First-principles data

- Al2O3 (C2/m), at 300 K: r²SCAN median heat-carrier MFP 110 nm, median phonon group velocity (heat-carrying modes) 5.8 km s⁻¹, median phonon scattering time for heat-carrying modes 20 ps